Calculated properties

Within PBEsol+DMFT, a neutral Fe-on-Al antisite defect (Fe$_{Al}$) (site 2 of 2) in Sc$_{12}$FeAl$_{3}$ (space group P4/mmm, No. 123) (simulation box of 32 atoms) is found to have a maximum PM-phase persistent d-shell moment of 2.044 Bohr magnetons and a highest instantaneous on-site magnetic moment of the d electrons of 2.501 Bohr magnetons.

Within PBEsol+DMFT, La$_{2}$Ru$_{2}$Al (space group Immm, No. 71) is found to have a maximum PM-phase persistent d-shell moment of 0.072 Bohr magnetons, a highest instantaneous on-site magnetic moment of the d electrons of 1.477 Bohr magnetons and a ratio of the quasiparticle effective mass to the band mass of 1.098.

Ti at the Si position (Ti$_{Si}$) in CuSiO$_{3}$ (space group Pmma, No. 51) (dopant: Ti, 12.5%) was studied in PBEsol+DMFT (remark: not the ground state), where its maximum PM-phase persistent d-shell moment equals 0.858 Bohr magnetons and its highest instantaneous on-site magnetic moment of the d electrons equals 0.938 Bohr magnetons.

Within PBEsol+DMFT, the neutral Bi vacancy (V$_{Bi}$) in MnPd$_{6}$Bi (space group P4/mmm, No. 123) (simulation box of 32 atoms) is found to have a maximum PM-phase persistent d-shell moment of 4.214 Bohr magnetons and a highest instantaneous on-site magnetic moment of the d electrons of 4.282 Bohr magnetons.